1. Fe3CoPdNi (Amm2), (010) surface, 5.5 Å film: AM05 work function Φ 4.35 eV
2. B2 TaMo (110) surface, 4.5 Å thin film: GGA-PBE work function Φ 4.57 eV
3. tetragonal intermetallic CoAl₂ (001) surface (#139), 8.3 Å thin film: r²SCAN work function Φ 3.20 eV
4. h-TiAl₂ (100) surface, 3.9 Å thin film: RPBE work function Φ 4.08 eV